CsIn2Sb2 [I4/mmm], (1 0 5)-oriented surface
functional: r2SCAN+rVV10
electron work function: 3.3 eV

Sc2SiBSe [P6_3/mmc], (11-20)-oriented surface
functional: r2SCAN
electron work function: 3.9 eV

Tm3As2S3 [I4/mmm], (1 1 2)-oriented surface
functional: r2SCAN+rVV10
electron work function: 3.3 eV

ordered KIn0.5Al0.5Sn2 [Cc], (0 1 0)-oriented surface
functional: r2SCAN+rVV10
electron work function: 3.2 eV

PdCu3Zn4 [I4/mmm], (1 1 4)-oriented surface
functional: r2SCAN
electron work function: 4.8 eV

LuTaB4 [P6/mmm], (0001)-oriented surface
functional: r2SCAN
electron work function: 3.5 eV

TaNbN3 [R-3], (2-1-13)-oriented surface
functional: r2SCAN
electron work function: 3.7 eV

Sn3AsTe2 [P-3m1], (0001) surface
functional: r2SCAN+rVV10
electron work function: 4.4 eV

ZnRuO4 [P2/c], (0 1 0)-oriented surface
functional: r2SCAN
electron work function: 6.5 eV

TaW2Si6 [C222], (0 1 1)-oriented surface
functional: r2SCAN
electron work function: 4.7 eV

SrIr2As2 [P4/nmm], (1 0 0)-oriented surface
functional: r2SCAN
electron work function: 3.7 eV

ZrTe2Se [P2_1/m], (1 0 1)-oriented surface
functional: r2SCAN+D4
electron work function: 4.6 eV